Cd3Zn3S2Se4 in P3m1, -0.8% uniaxial strain along [1-100] by r²SCAN -> lowest Γ-point phonon frequency excluding acoustic modes (imaginary reported as negative) 24.27 cm-1